{"formula": "Mo9Se11", "sg": "P63/m", "xc": "r2SCAN", "reflectance (λ = 450 nm) [%]": 38, "reflectance (λ = 550 nm) [%]": 37, "reflectance (λ = 633 nm) [%]": 35, "reflectance (λ = 650 nm) [%]": 37}
{"formula": "TiV5W4", "sg": "P4/mmm", "xc": "r2SCAN", "N_3d(E_F) of Ti in states/(eV·Ti atom)": 1.25, "N_3d(E_F) of V in states/(eV·V atom)": 0.94, "N_5d(E_F) of W in states/(eV·W atom)": 0.58}
{"formula": "hexagonal Tb(OH)3", "xc": "r2SCAN", "ab-plane effective electron mass [m_e]": 0.62, "m_e* along c [m_e]": 0.56}
{"formula": "SrAl2TeO6", "sg": "C2/c", "xc": "HSE06", "calculated energy band gap [eV]": 4.71}
{"formula": "ZnAl2Te3Se", "sg": "P1", "xc": "r2SCAN+rVV10", "atomic volume [Å^3/atom]": 28.8}
{"formula": "V6GeSi", "sg": "Pm-3", "xc": "r2SCAN", "formation energy from the elements [eV/atom]": -0.45}
{"formula": "Mg15Ag", "sg": "P-6m2", "xc": "r2SCAN", "interband part of Im ε(ω) at a photon energy of 0.5 eV": 27, "interband part of Im ε(ω) at a photon energy of 0.75 eV": 55, "interband part of Im ε(ω) at a photon energy of 1 eV": 149, "interband part of Im ε(ω) at a photon energy of 1.25 eV": 65, "interband part of Im ε(ω) at a photon energy of 1.5 eV": 29, "interband part of Im ε(ω) at a photon energy of 2 eV": 9.1}
{"formula": "Tl2CeI4Br2", "sg": "C2/m", "xc": "r2SCAN+rVV10", "I 5p orbital occupancy per atom": 5.2, "mean energy of the filled iodine 5p states measured from the valence band edge [eV]": -1.23, "Br 4p orbital occupancy per atom": 5.3, "mean energy of the filled bromine 4p states measured from the valence band edge [eV]": -1.78}